Calculations on a two-dimensional (2D) nanosheet of InGaTe2 with PBE+D3 yield a calculated energy gap of 1.27 eV.

Calculations on In2ClI in Amm2 ((001) plane strained biaxially by +1.2%) with HSE06 yield a calculated energy gap of 1.59 eV.

With MS2, we obtain for SiGe2N4 in P21/m (sheared by +6.75% between the [001] and [010] axes) a calculated energy gap of 2.99 eV.

With LDA, we obtain for ZrHfO4 in Pnc2 a calculated energy gap of 4.36 eV.